According to rev-vdW-DF2, the reaction N2H4* → NH2NH* + H* on Ru(0001) precovered with 1.9 acac per nm² (1.59 nm² cell, acac: acetylacetonate) (remark: this method missed its lab check on clean surfaces' barriers; the barrier may be far too high, as the path may not begin at the reactant's lowest pose; the clean surface's cell may differ in width) has a ΔETS relative to the clean surface (gas-phase reference for both) of 0.03 eV.